W (space group Pm-3n), +2.4% biaxial strain in the (110) plane
functional: r²SCAN
crystal density: 18.42 g cm⁻³
average nearest-neighbor distance: 2.607 Å
shortest bond length from W to its first coordination sphere: 2.531 Å
maximum first-shell W–neighbour separation r<sub>max</sub>: 3.173 Å
strain along the (110) plane normal: -1.992 %
experiment: unstrained W (β (A15, Cr3Si type), Pm-3n): density = 19.1 g/cm³ (pycnometric)